r2SCAN+rVV10 run on bare Ir(111) surface, surface Ir atom (bonded to 9 Ir, and to P of the adsorbate; 0.1 Å above the adsorbate-free surface's top heavy atom) beside reacted PH3 (split into PH2 (on Ir) and H (on Ir)), at a coverage of 0.98/nm² (remark: other products may be lower) finished: Ir-Ir bond length (min) = 2.67 angstrom, max. Ir-Ir bond distance = 2.78 angstrom, Ir–P(ads) bond length = 2.25 angstrom